DFT results

Crystal & Symmetry & Theory & Remark & Formation enthalpy [eV/atom] \\
\hline
GaAl4BP6 & Cm & PBEsol+D3(BJ) & doubtful: it includes the strain energy of another functional's geometry & -0.4 \\